[GAM] In₂Ga₄NP₄As (space group P1): mh* (harmonic average over directions) = 0.266 m_e, In₆NP₄As–Ga₆NP₄As mixing energy (R3 endmembers as reference) = -6.080 meV/atom
[PBEsol+D3(BJ)] Ga₄TeS₃H₄ (space group P1) (remark: doubtful: it relaxed to a cell whose proportions differ from the given one's by over 8%): mh* (harmonic average over directions) = 0.308 m_e, GaSH–GaTeH mixing energy (P1 endmembers as reference) = 18.48 meV/atom